{"compound": "wurtzite AlN", "space_group": "P63mc", "system": "B on Al's site next to Mg on Al's site, charge +1, spin 1, about Cs symmetry, nucleus: Mg with 4 N at 1.99 to 2.35 Å, part of the defect, 2.88 Å from the atom with the most spin", "method": "PBEsol on HSE06 geometries", "remark": "the isotropic part lacks core polarization", "isotropic HFCC of magnesium-25 [MHz]": 1.95, "b(²⁵Mg) = (A∥ − a)/2 [MHz]": -0.51}
{"compound": "reaction HCOOH* → HCO* + OH* on Ru(0001) precovered with 1.3 dmpd per nm²", "system": "1.59 nm² cell, dmpd: 2,4-dimethylpentadienyl", "method": "RPBE//rev-vdW-DF2", "activation barrier relative to the adsorbed reactant [eV]": 0.59}